Within PBEsol, the band of the Si-O stretch of OH bonded to Si (mixed with the motion of the slab's own bonds; bend of OH bonded to Ge; 6 modes per cell) at the reacting site before the step Ge-O-H* + HfCl4 → Ge-O-HfCl3* + HCl (earlier: GeCl4 binds at O-H and loses Cl as HCl, then H2O replaces the grafted group's Cl with OH, releasing HCl (three times)) on α-cristobalite SiO2(101) slab bearing 4.9 single silanols (≡Si-OH) per square nanometer of surface (1.6 nm² cell) (remark: not checked against measurements; rough, from few k-points) is found to have an in-plane IR intensity per cell (x + y) of 720 km/mol.

SiH2I2(ads) → SiHI2(ads) + H(ads) on CoSi2(111) (Si termination, I precoverage 6.3 nm⁻²) (1.12 nm² cell) was studied in r2SCAN+rVV10//rev-vdW-DF2 (remark: the same calculation in rev-vdW-DF2 missed its lab check on clean surfaces' barriers; the layer has a lower arrangement that the search missed; the clean surface's value is doubtful), where its transition-state destabilization relative to the clean surface, both energies referenced to the gas (positive = less stable) equals 0.58 eV.

rock salt ZnO with Sc on 12.5% of the cation sites and compensating vacancies on 6.25% of the cation sites (stress-free, one quasi-random Zn39Sc6O48 cell) was studied in r2SCAN+rVV10 (remark: this method missed its lab check), where its total energy relative to the wurtzite structure equals 9.1 meV per formula unit.

An O atom (bonded to 2 In, 1 Ga and 1 Zn; 2.43 Å from the defect) at an O vacancy (charge +2; the missing O was bonded to 1 In, 1 Ga and 2 Zn; nearest metals Zn at 1.9 Å, Ga at 2.2 Å, In at 2.6 Å, Zn at 2.7 Å and Zn at 3.0 Å) in low-density a-InGaZnO4 (ρ = 4.75 g/cm³) was studied in HSE06 on r2SCAN geometries (remark: such values missed their lab check; a learned potential made the glass; includes a lasting rearrangement of the glass), where its ¹⁷O C_Q equals -1.03 MHz.

Within r2SCAN on HSE06 geometries, a substitutional Ag impurity at the Zn site neighboring a substitutional Na impurity at the Zn site (Ag_Zn–Na_Zn) in wurtzite zinc monoxide (charge -1, spin 1/2, about Cs symmetry, nucleus: Ag with 4 O at 2.02 to 2.26 Å, part of the defect and with the most spin) (remark: sensitive to the k-mesh) is found to have an atomic spin population (Voronoi partitioning) of 0.369 electrons.

Within r2SCAN+rVV10, the reaction H2O(g) → OH* + H* (dissociative adsorption; OH goes to the Ga atom and H to the As atom) at two bonded surface atoms (bare Ga and bare As) on clean GaAs (111)A substrate with the (2×2) surface structure (1.66 nm² cell) (remark: this method missed its lab check on barriers) is found to have a surface reaction barrier from the adsorbed reactant, E_act of 1.25 eV, an energy of the transition state above the separated reactants of 0.72 eV and a reverse barrier of 0.97 eV.

Within rev-vdW-DF2, SiH3 on Si-terminated tetragonal WSi2(112) with 12.9 preadsorbed O atoms per nm² (1.24 nm² cell) (remark: this method missed its lab check on clean surfaces; the surface itself rearranges; an adsorbed state may be short-lived; may include a further rebuilding of the surface) is found to have a shift in adsorption energy vs. the clean surface (positive if weaker) of 0.62 eV.

cation-anion co-doped m-ZrO2 (P21/c), Y on 3.12% of cation sites, Cl on 1.56% of anion sites (stress-free, one quasi-random Zr31YO63Cl cell) was studied in r2SCAN+rVV10 (remark: not checked against measurements), where its tr(ε_∞)/3 equals 4.91.

Mg on B's site next to Mg on B's site in BN (F-43m) (in its lowest form at each charge) was studied in DD-r2SCAN (remark: not checked against measurements), where its lowest eigenvalue of the elastic dipole tensor in charge state 0 (positive for lattice expansion) equals 38.7 eV, its middle principal value of the elastic dipole tensor P_ij at q = 0 (positive = expands the crystal) equals 54.4 eV and its largest principal value of the elastic dipole tensor in charge state 0 (positive for lattice expansion) equals 59.1 eV.

Co replacing Mo at the (114)[1-10] STGB in C11b MoSi2 (substituting for Mo 0.5 Å from the boundary plane, one solute atom per 0.81 nm²) was studied in r²SCAN (remark: not checked against measurements), where its ΔE_seg from a substitutional site in bulk MoSi2 (negative = attractive) equals -0.75 eV.

Within r²SCAN, a substitutional O impurity at the P site neighboring an interstitial H atom (O_P–H_i) in zinc-blende gallium monophosphide (charge +2) is found to have an average Bader charge of 2 Ga atoms 2.2 Å from the defect center of 0.97 e, a Bader atomic charge at a single Ga site (distance to defect centre: 2.9 Å) of 0.74 e, an average Bader charge of 2 P atoms 3.2 Å from the defect center of -0.80 e, a Bader atomic charge at a single P site (distance to defect centre: 3.3 Å) of -0.81 e, a Bader atomic charge at a single Ga site (distance to defect centre: 3.7 Å) of 0.77 e and an average Bader charge of 3 Ga atoms 3.8 Å from the defect center of 0.80 e.

Within HSE06 ΔSCF on r2SCAN+rVV10 geometries, a surface Ga atom (bonded to 5 O; 1.8 Å below the adsorbate-free surface's top heavy atom) beside reacted SiH2I2 (split into SiH2 (on O) and 2 × I (on Ga)) on bare (010) face of beta-Ga2O3 (coverage 0.73 per nm²) (remark: its lab check passed, but had no case like this; the surface is metastable, as it has a lower form; other products may be lower) is found to have a ΔBE(Ga 2p3/2) vs. the substrate peak of 0.75 eV.

A substitutional Mo impurity at the Ge site (Mo_Ge) in rutile germanium(IV) oxide (net spin 1 μB at charge +1 and 2 μB at charge 0) was studied in HSE06 (remark: such barriers missed their lab check, and real ones can be far lower), where its E_b,n (classical, CC diagram, q = +1 before capture) equals 0.06 eV, its Marcus activation energy for electron capture by the defect in charge state +1 equals 0.06 eV, its classical h⁺ capture barrier (CCD curve crossing, q_initial = 0) equals 0.79 eV and its ΔE_b for h⁺ capture (Marcus), initial charge state 0 equals 0.76 eV.

Within DD-r2SCAN, a substitutional Be impurity at the Si site neighboring a substitutional Cl impurity at the C site (Be_Si–Cl_C) in 4H-carborundum (on the hexagonal site of C and the quasi-cubic site of Si, net spin 0 μB at charge +1 and 1 μB at charge 0, in a metastable form at charge +1) (remark: such values missed their lab check) is found to have a vertical emission energy for radiative capture of an electron by the defect in charge state +1 of 0.31 eV, a vertical excitation energy from the defect level to the CBM, initial charge state 0 of 1.64 eV, a vertical optical emission energy, defect to valence band, charge 0 before capture of 1.86 eV and a Franck-Condon photoionization energy for hole release from charge +1 of 3.20 eV.

Within HISS, Tc on Zr's site in monoclinic ZrO2 (P21/c) (net spin 1 μB at charge +2 and 2 μB at charge +1) (remark: the host also self-traps holes; such values missed their lab check) is found to have a vertical optical emission energy, defect to valence band, charge +1 before capture of 0.28 eV and a Franck-Condon photoionization energy for hole release from charge +2 of 2.46 eV.

Within r2SCAN+rVV10, layered hexagonal (held flat) ZnO with Be on 8.33% of the cation sites (clamped to the wurtzite phase's (0001) plane at +2% biaxial strain, one quasi-random Zn44Be4O48 cell) (remark: not checked against measurements) is found to have an energy relative to the wurtzite film of 162.5 meV per formula unit.